Computed values

With r2SCAN+rVV10, we obtain for a (112̄0) slab of rhombohedral CdIn₄As₄S (space group R3m) (top layer CdIn₄As₄S, then CdIn₄As₄S, from the bulk band edges) an ionization energy of 5.06 eV.
Calculations on Sb on Sn's site in Ag2ZnSnTe4 (space group I-4) (in the growth that favours it most) with r2SCAN+rVV10 with HSE06 band edges yield a formation energy with Fermi level in mid gap of 0.77 eV.